Simulation summary

At the r2SCAN+rVV10 level, Cs2NaCmI6 in Fm-3m, No. 225 shows a ⟨V_Bader⟩(Cs) of 45.1 Å3, a ⟨V_Bader⟩(Na) of 9.3 Å3, an average Bader volume of Cm of 20.9 Å3 and a ⟨V_Bader⟩(I) of 55.1 Å3.

According to r2SCAN, FeV2Ti in Immm, No. 71 has a ⟨V_Bader⟩(Ti) of 10.0 Å3, a ⟨V_Bader⟩(V) of 12.6 Å3 and a ⟨V_Bader⟩(Fe) of 16.7 Å3.

At the r2SCAN level, langasite-type HfGa5La3O14 shows a ⟨V_Bader⟩(La) of 18.9 Å3, a ⟨V_Bader⟩(Ga) of 8.4 Å3, a ⟨V_Bader⟩(Hf) of 9.9 Å3 and a ⟨V_Bader⟩(O) of 14.2 Å3.

According to r2SCAN+U, Na2CuMnF8 in Cmmm has a ⟨V_Bader⟩(Na) of 7.9 Å3, a ⟨V_Bader⟩(Cu) of 10.4 Å3, a ⟨V_Bader⟩(Mn) of 6.2 Å3 and a ⟨V_Bader⟩(F) of 14.9 Å3.

At the r2SCAN+rVV10 level, IBr2 in P-1 shows a ⟨V_Bader⟩(I) of 34.2 Å3 and a ⟨V_Bader⟩(Br) of 37.4 Å3.

At the r2SCAN level, CsBr2F11 in I4/mcm, No. 140 shows a ⟨V_Bader⟩(Cs) of 36.6 Å3, a ⟨V_Bader⟩(Br) of 9.4 Å3 and a ⟨V_Bader⟩(F) of 16.3 Å3.

At the r2SCAN+rVV10 level, C6H18N2O6S2Zn in C2/c shows a ⟨V_Bader⟩(N) of 13.7 Å3, a ⟨V_Bader⟩(H) of 5.6 Å3, a ⟨V_Bader⟩(Zn) of 10.9 Å3, a ⟨V_Bader⟩(C) of 8.2 Å3, a ⟨V_Bader⟩(O) of 16.5 Å3 and a ⟨V_Bader⟩(S) of 12.7 Å3.

According to r2SCAN, Zr3ScC2Te2 in P3m1, No. 156 has a ⟨V_Bader⟩(Sc) of 10.7 Å3, a ⟨V_Bader⟩(Zr) of 13.7 Å3, a ⟨V_Bader⟩(C) of 17.0 Å3 and a ⟨V_Bader⟩(Te) of 29.9 Å3.